Computed values

NbTl3O4 [Imm2], at 2 GPa by PBEsol (remark: without LO-TO splitting) => highest zone-center phonon frequency 826 cm-1
CrWV4 [P4/mmm] by r2SCAN => density 9.124 g/cm³, mean distance to the nearest neighbour 2.574 Å, lattice constant a 2.989 Å, lattice constant c 8.956 Å, mean distance from the V site to its 14 nearest neighbours 2.761 Å